{"formula": "Cr3O4", "sg": "Immm", "xc": "r2SCAN+U", "density [g/cm³]": 5.03, "states at Fermi level [per eV per atom]": 0.575}
{"formula": "LaBiS3", "sg": "Pnma", "xc": "HSE06+D3", "volume [Å³/atom]": 23.1}
{"formula": "CuScP2Se6", "sg": "P31c", "xc": "PBE", "density [g/cm³]": 3.82, "energy above competing phases [meV/atom]": -14, "cohesive energy [eV/atom]": 3.55}
{"formula": "tin arsenide (Sn₄As₃)", "sg": "R-3m, rhombohedral", "xc": "r2SCAN+rVV10", "calculated band gap [eV]": 0.00, "measured": "band gap = 0 eV (laitakarite type, a metal, no gap)"}